Relaxed structures from a DFT study of the reaction SiH3CH3* → SiH2CH3* + H* on Si-terminated tetragonal MoSi2(112) precovered with 16.9 F per nm²

They can include metastable forms and reference structures, such as a clean host or a free molecule. Learned potentials proposed many of the starting structures, and made any amorphous part.

A slab (F21Mo24Si60), relaxed in rev-vdW-DF2 with the first 48 atoms held:
105
Lattice="12.8556 0 0 -3.222 9.6417 0 0 0 27.5" pbc="T T F"
Si 3.178 3.18 6
Si 9.606 3.18 6
Si -0.039 6.394 6
Si 6.389 6.394 6
Si 3.172 9.608 6
Si 9.6 9.608 6
Si 5.609 2.397 6.673
Si 12.036 2.397 6.673
Si 2.392 5.611 6.673
Si 8.82 5.611 6.673
Si -0.825 8.825 6.673
Si 5.603 8.825 6.673
Mo 1.581 1.583 7.321
Mo 8.009 1.583 7.321
Mo 4.793 4.797 7.321
Mo 11.22 4.797 7.321
Mo 1.576 8.011 7.321
Mo 8.004 8.011 7.321
Si 3.982 0.769 7.968
Si 10.41 0.769 7.968
Si 0.765 3.983 7.968
Si 7.193 3.983 7.968
Si 3.977 7.197 7.968
Si 10.404 7.197 7.968
Si 3.196 3.199 8.641
Si 9.624 3.199 8.641
Si -0.02 6.413 8.641
Si 6.407 6.413 8.641
Si 3.191 9.627 8.641
Si 9.619 9.627 8.641
Mo 5.597 2.385 9.289
Mo 12.024 2.385 9.289
Mo 2.38 5.599 9.289
Mo 8.808 5.599 9.289
Mo -0.836 8.813 9.289
Mo 5.591 8.813 9.289
Si 1.57 1.571 9.937
Si 7.997 1.571 9.937
Si 4.781 4.785 9.937
Si 11.209 4.785 9.937
Si 1.564 7.999 9.937
Si 7.992 7.999 9.937
Si 4 0.787 10.609
Si 10.428 0.787 10.609
Si 0.784 4.001 10.609
Si 7.212 4.001 10.609
Si 3.995 7.215 10.609
Si 10.423 7.215 10.609
Mo 3.167 3.201 11.184
Mo 9.618 3.194 11.229
Mo 6.408 6.38 11.185
Mo 3.183 9.606 11.209
Mo 9.586 9.598 11.245
Mo -0.027 6.425 11.262
Si 2.432 5.553 11.857
Si 12.015 2.349 12.025
Si 5.535 2.369 12.008
Si 8.765 5.569 11.963
Si 5.54 8.746 12.025
Si -0.925 8.836 12.06
Si 8.031 1.626 12.426
Si 7.952 8.018 12.447
Si 1.629 1.655 12.508
Si -1.557 4.818 12.501
Si 4.874 4.822 12.468
Si 1.728 8.084 12.603
Mo 3.925 0.829 13.157
Mo 10.418 0.818 13.233
Mo 7.271 3.976 13.178
Mo 0.82 4.073 13.187
Mo 4.029 7.094 13.26
Mo 10.336 7.146 13.283
Si -0.053 6.519 13.757
Si 9.16 2.712 14.326
Si 2.359 5.664 14.272
Si 2.762 2.688 14.436
Si 9.011 8.925 14.367
Si 9.18 5.316 14.53
F 6.516 5.199 14.811
Si 0.541 8.684 14.804
F 6.27 2.884 14.939
F 3.926 3.812 14.887
F 6.856 0.624 15.005
Si 5.297 1.541 14.979
F -0.175 3.211 15.005
Si 4.474 8.744 15.043
F 5.948 9.534 14.976
Si 11.823 1.785 15.057
F 10.345 4.071 15.058
F 0.388 0.791 15.168
Si 5.321 6.261 15.293
Si -1.885 7.199 15.735
F 8.7 2.364 15.834
F 8.351 8.722 15.825
F 2.198 2.417 15.927
F 8.635 5.533 16.028
F 1.576 8.334 16.003
F -0.845 8.624 16.001
F 6.358 7.22 16.061
F -0.848 6.067 16.269
F 5.018 1.487 16.545
F 4.596 5.55 16.523
F 11.378 1.819 16.577
F 4.232 8.576 16.611
F 10.135 7.461 17.055
